Computed values

Task: estimate the PET-OMat-S (machine-learned potential) result for AuBiPI [R3m, no. 160] (remark: doubtful: it relaxed to a cell whose proportions differ from the given one's by over 8%).
Answer: Hill-averaged shear modulus G$_{H}$ 9.42 GPa, E$_{Hill}$ 24.36 GPa, C11 52.73 GPa, C12 36.11 GPa, C13 5.66 GPa and C33 17.73 GPa

Q: What does MACE-MPA-0 (machine-learned potential) give for CdZn3SeTe3 [Pmm2]?
A: The Hill-averaged shear modulus G$_{H}$ is 19.19 GPa, the E$_{Hill}$ is 50.39 GPa, the VRH Poisson's ratio is 0.313, the longitudinal wave velocity of the polycrystalline aggregate is 3.625 km s⁻¹, the speed of sound (shear waves, polycrystal) is 1.891 km s⁻¹ and the Debye temperature from elastic wave velocities is 203.2 K.

Task: estimate the EAM (force field) result for NiCu$_{5}$Al$_{2}$ [R$\bar{3}$m, no. 166].
Answer: Hill-averaged shear modulus G$_{H}$ 28.17 GPa, E$_{Hill}$ 78.16 GPa, C11 187.9 GPa, C12 90.23 GPa, C13 68.17 GPa and C33 211.1 GPa

Task: estimate the MACE-MPA-0 (machine-learned potential) result for Cs2SnCdCl6 [P4/mmm].
Answer: Hill-averaged shear modulus G$_{H}$ 12.09 GPa, E$_{Hill}$ 30.98 GPa, C11 43.48 GPa, C12 11.25 GPa, C13 12.94 GPa and C33 52.29 GPa

Task: estimate the SevenNet-0 (machine-learned potential) result for antiperovskite Cr$_{3}$GaN.
Answer: Hill-averaged shear modulus G$_{H}$ 51.78 GPa, E$_{Hill}$ 144.2 GPa, C11 370.9 GPa, C12 150.6 GPa, C44 29.54 GPa and VRH Poisson's ratio 0.393

Task: estimate the PET-MAD-S 1.6 (machine-learned potential) result for Ag$_{6}$ZnIn [P4/mmm, no. 123].
Answer: Hill-averaged shear modulus G$_{H}$ 22.23 GPa, E$_{Hill}$ 60.99 GPa, C11 92.86 GPa, C12 70.43 GPa, C13 72.94 GPa and C33 94.21 GPa

Q: What does PBEsol give for YScN2 [P4/mmm]?
A: The Hill-averaged shear modulus G$_{H}$ is 141.2 GPa, the E$_{Hill}$ is 338.2 GPa, the C11 is 372.4 GPa, the C12 is 93.63 GPa, the C13 is 91.50 GPa and the C33 is 380.7 GPa.

Q: What does SevenNet-l3i5 (machine-learned potential) give for RuPd$_{2}$Ni$_{3}$Si$_{3}$ [Amm2, no. 38]?
A: The Hill-averaged shear modulus G$_{H}$ is 54.60 GPa and the E$_{Hill}$ is 150.1 GPa.

Task: estimate the EAM (force field) result for Fe$_{8}$CoNi$_{3}$ [P$\bar{3}$m1, no. 164].
Answer: Hill-averaged shear modulus G$_{H}$ 39.62 GPa, E$_{Hill}$ 108.3 GPa, C11 240.7 GPa, C12 100.5 GPa, C13 67.14 GPa and C33 263.5 GPa

Task: estimate the SevenNet-0 (machine-learned potential) result for CoPt3Al6 [P3m1].
Answer: Hill-averaged shear modulus G$_{H}$ 33.59 GPa, E$_{Hill}$ 92.97 GPa, C11 184.4 GPa, C12 116.6 GPa, C13 101.2 GPa and C33 195.6 GPa

Task: estimate the PET-OMat-S (machine-learned potential) result for RhCo7 [Fmmm].
Answer: Hill-averaged shear modulus G$_{H}$ 86.99 GPa, E$_{Hill}$ 221.7 GPa, VRH Poisson's ratio 0.274, longitudinal wave velocity of the polycrystalline aggregate 5.453 km s⁻¹, speed of sound (shear waves, polycrystal) 3.042 km s⁻¹ and Debye temperature from elastic wave velocities 448.3 K

Q: What does r2SCAN give for InBNP [P3m1, no. 156]?
A: The Hill-averaged shear modulus G$_{H}$ is 79.65 GPa, the E$_{Hill}$ is 200.2 GPa, the C11 is 255.5 GPa, the C12 is 68.54 GPa, the C13 is 55.51 GPa and the C33 is 378.4 GPa.

Q: What does SevenNet-0 (machine-learned potential) give for BSbO$_{4}$ [P3$_{1}$21, no. 152]?
A: The Hill-averaged shear modulus G$_{H}$ is 25.68 GPa, the E$_{Hill}$ is 63.71 GPa, the C11 is 59.45 GPa, the C12 is 21.07 GPa, the C13 is 24.45 GPa and the C33 is 133.0 GPa.

Q: What does MACE-MPA-0+D3(BJ) (machine-learned potential) give for Hf$_{3}$PtS$_{3}$Se$_{5}$ [P3m1, no. 156]?
A: The Hill-averaged shear modulus G$_{H}$ is 21.70 GPa, the E$_{Hill}$ is 55.94 GPa, the C11 is 128.3 GPa, the C12 is 31.82 GPa, the C13 is 16.69 GPa and the C33 is 52.63 GPa.

Task: estimate the MACE-MPA-0 (machine-learned potential) result for TiMoCo$_{4}$ [R$\bar{3}$m, no. 166].
Answer: Hill-averaged shear modulus G$_{H}$ 78.20 GPa, E$_{Hill}$ 204.7 GPa, C11 302.3 GPa, C12 139.0 GPa, C13 112.2 GPa and C33 278.2 GPa

Q: What does PET-MAD-S 1.6+D3(BJ) (machine-learned potential) give for KNaSe [P4/nmm, no. 129]?
A: The Hill-averaged shear modulus G$_{H}$ is 10.95 GPa, the E$_{Hill}$ is 28.18 GPa, the C11 is 37.47 GPa, the C12 is 14.63 GPa, the C13 is 13.24 GPa and the C33 is 41.21 GPa.